[SCAN+rVV10] Sc3PdNi2 in P4/mmm, No. 123, (110)-oriented surface, thickness t = 9.0 Å: calculated band gap = 0.0 eV
[HSE12s] chalcopyrite silver aluminium diselenide in I-42d, No. 122, Te on the Se site, 1 out of 16: calculated maximum bandgap in the neighbourhood of the Fermi energy = 2.360 eV, calculated highest occupied to lowest unoccupied eigenvalue gap = 2.360 eV [experiment: undoped AgAlSe2 (chalcopyrite, I-42d): band gap = 2.55 eV]
[HSE06 hybrid DFT] Hf3ZrFe4 in P4/mmm, (110) surface, 4.4 Å film (remark: doubtful): N(E) within ~0.2 eV of E_F = 0.524 states/eV per atom
[r2SCAN meta-GGA] Ge2SSe, two-dimensional structure: E_vac − E_VBM = 4.5 eV
[r2SCAN meta-GGA] MgLaPd2Zn in I-4m2, No. 119, (100)-oriented surface, thickness t = 4.0 Å: electron work function = 3.5 eV
[r2SCAN meta-GGA] Ti3VC2Sb2 in P3m1, No. 156, (11-20)-oriented surface, thickness t = 6.4 Å: mean nearest-neighbour distance = 2.202 Å, distance between the top and bottom atomic planes of the slab = 5.652 Å, smallest interatomic separation = 1.934 Å
[DFT (PBEsol)] Sr2IrZn in R3m, No. 160: N(E) within ~0.4 eV of E_F = 0.583 states/eV per atom
[HSE06 hybrid DFT] Sr3ScFe2O9 in P-3m1: N(E) within ~0.4 eV of E_F = 0.109 states/eV per atom, spin polarization P close to the Fermi level = 97.11 %, largest single-site spin moment (m_max) = 3.264 μB
[DFT (PBEsol)] Cs2PdS2 in Immm (remark: without LO-TO splitting): highest phonon wavenumber at q = 0 (without LO–TO splitting) = 316 1/cm
[HSE06 hybrid DFT] MoSTe in P3m1, No. 156: calculated highest occupied to lowest unoccupied eigenvalue gap = 0.111 eV
[HSE06 hybrid DFT] Ti2TaNbRu2Al10 in I4/mmm, No. 139: calculated band gap = 0.0 eV
[PET-MAD-S 1.6 (machine-learned potential)] ScAsTe in P4/nmm, No. 129: shear modulus (VRH average) = 36.74 GPa, Hill-averaged Young's modulus = 93.46 GPa, c11 = 125.4 GPa, c12 = 62.27 GPa, c13 = 43.32 GPa, c33 = 84.97 GPa
[optB88-vdW] TaWO4 in Cm, No. 8 (remark: doubtful: it includes the strain energy of another functional's geometry): formation energy from the elements = -2.4 eV atom⁻¹
[SG4] CaAuZn3 in C2/c, No. 15: N(E) within ~0.4 eV of E_F = 0.442 states/eV per atom
[PET-OMat-S (machine-learned potential)] MgInBi in Pnma, No. 62: shear modulus (VRH average) = 7.21 GPa, Hill-averaged Young's modulus = 20.13 GPa, Voigt-Reuss-Hill Poisson ratio ν_VRH = 0.396, longitudinal acoustic velocity (polycrystalline average) = 2.532 km s⁻¹, polycrystalline transverse sound velocity = 1.051 km s⁻¹, Debye characteristic temperature from elastic data = 114.6 K
[optPBE-vdW] Cd4Sn2Se3S5 in Pm (remark: doubtful: it includes the strain energy of another functional's geometry): formation energy from the elements = -0.6 eV atom⁻¹